Computed values

When the reaction O-H* + Hf(NMe2)4 → O-Hf(NMe2)3* + HNMe2 (Hf(NMe2)4 = tetrakis(dimethylamido)hafnium) at a full inhibitor layer of butanethiol (bound by BuSH + OH* → C4H9S* + H2O; 3.3 per nm²) on OH-terminated amorphous HfO2 (6.7 OH nm⁻²) (supercell area 1.19 nm², p_gas = 10 Pa) is calculated with transition-state theory on r²SCAN+rVV10 (remark: not checked against measurements; no saddle was found; one patch of a glass that a learned potential made; the products lie above the transition state; with estimated vibrations), the log10 of the net rate per site in s⁻¹, ignoring competing reactions (150 °C) is -0.2, the log10 of the net rate per site in s⁻¹, ignoring competing reactions (250 °C) is -1.6 and the log10 of the net rate per site in s⁻¹, ignoring competing reactions (350 °C) is -2.5. When the loss of one H atom from adsorbed H2O to the Ir(111) surface, leaving OH* and H*, at a fluorine precoverage of 13.6 atoms per nm² (in-plane cell area 1.03 nm²) is calculated with rev-vdW-DF2, the O-H distance in the transition state (breaking bond) is 1.53 Å, the magnitude of the transition state's imaginary frequency (rigid slab) is 1065 cm-1, the net Bader charge on the adsorbate in the transition state is 0.00 e and the zero-point correction to the forward barrier is -0.20 eV.